DFT-r2SCAN run on Ni2SiP (Pbca, orthorhombic) finished: cell volume per atom = 12.3 Å³/atom
DFT-r2SCAN run on BiIn2Sr5 (I4/mcm, tetragonal) finished: cell volume per atom = 38.7 Å³/atom
r²SCAN+U run on CoTlCl3 (P63/mmc, hexagonal) finished: cell volume per atom = 24.8 Å³/atom
DFT-r2SCAN run on Ni2CaSi2 (P4/nmm, tetragonal) finished: cell volume per atom = 14.9 Å³/atom